Calculated properties

We ran r2SCAN on NiBa₁₆Ge₁₆Si₁₅ (R3) and found that its formation enthalpy is -0.50 eV per atom.
We ran r2SCAN+rVV10 on LiGdCuTe4 (P4/nmm) and found that its formation enthalpy is -0.84 eV per atom.
We ran r2SCAN on Dy4Pd3AgBi4 (P-43m) and found that its formation enthalpy is -0.90 eV per atom.
When Ru₅MnSc₆ (Immm) is calculated with r2SCAN, the formation enthalpy is -0.54 eV per atom.
When Ti₂MnMgO₆ (R3) is calculated with HSE06, the formation enthalpy is -2.92 eV per atom.
When Ce₄CaNa₄Rb₇F₂₄ (P1) is calculated with r2SCAN+U, the formation enthalpy is -3.52 eV per atom.
When Sc6SbSe5 (C2/m) is calculated with r2SCAN+rVV10, the formation enthalpy is -1.71 eV per atom.
We ran HSE06 on MoHgO₄ (C2/c) and found that its formation enthalpy is -1.41 eV per atom.